Task: estimate the r²SCAN result for Sn2O3 (R-3).
Answer: highest zone-centre vibration of the computed cell 648.4 cm⁻¹

Task: estimate the GGA-PBEsol result for ordered Rb0.2Cs0.8F (C2/m).
Answer: highest zone-centre vibration of the computed cell 204.5 cm⁻¹